Computed values

With HSE, we obtain for an As dopant on an O site in corundum (Al2O3) (net spin 0 μB at charge +3 and 1 μB at charge +2, in a metastable form at charge +3) (remark: it has rearranged away from the named sites; one charge is never the lowest (negative U)) a mass-weighted displacement ΔQ between charge states +3 and +2 of 3.65 amu^½ Å and a largest single-atom relaxation between charge states +3 and +2 of 0.34 Å.